Computed values

distorted cubic TaN(100) without adsorbates, intact adsorbed SiH2(NHtBu)2, adsorbed at an areal density of 0.65/nm² by r²SCAN on r²SCAN+rVV10 geometries (remark: the thin slab distorts; the surface is metastable, as it has a lower form) -> work function after adsorption 2.42 eV
(111)-oriented TiN with one NH on every N site of the next growth layer, intact adsorbed HfF4, adsorbed at an areal density of 1.08/nm² by r²SCAN on r²SCAN+rVV10 geometries (remark: an idealized termination) -> work function after adsorption 5.41 eV
bare Au(111), adsorbed product of the step SiMe3(NMe2) → SiMe3* + NMe2*, coverage 0.86 per nm² by r²SCAN on r²SCAN+rVV10 geometries (remark: the real surface's full reconstruction is left out; the product may have lower forms) -> work function after adsorption 4.28 eV
bare Rh(111), reacted RuCp2 (split into C5H5Ru (on Rh) and C5H5 (on Rh)), coverage 1.01 per nm² by r²SCAN on r²SCAN+rVV10 geometries (remark: other products may be lower) -> work function after adsorption 3.88 eV
Ru(0001), with a full layer of H in fcc hollows, reacted Hf(OEt)4 (turned into C8H21HfO4 (with H from the slab, on Ru)), coverage 0.63 per nm² by r²SCAN on r²SCAN+rVV10 geometries (remark: other products may be lower) -> work function after adsorption 4.25 eV
bare (0001)-oriented cobalt surface, adsorbed product of the step MoCl3* → MoCl2* + Cl* (earlier: MoCl5 dissociates at its bond to Cl, then the fragment gives Cl to the face), adsorbed at an areal density of 1.19/nm² by r²SCAN on r²SCAN+rVV10 geometries (remark: the product may have lower forms) -> work function after adsorption 4.92 eV
bare (111)-oriented iridium surface, intact adsorbed SiBr4, adsorbed at an areal density of 0.98/nm² by r²SCAN on r²SCAN+rVV10 geometries (remark: at best metastable, as a reacted form is lower) -> work function after adsorption 5.37 eV
bare (111)-oriented aluminum surface, intact adsorbed MoF6, adsorbed at an areal density of 0.91/nm² by r²SCAN on r²SCAN+rVV10 geometries (remark: at best metastable, as a reacted form is lower) -> work function after adsorption 5.51 eV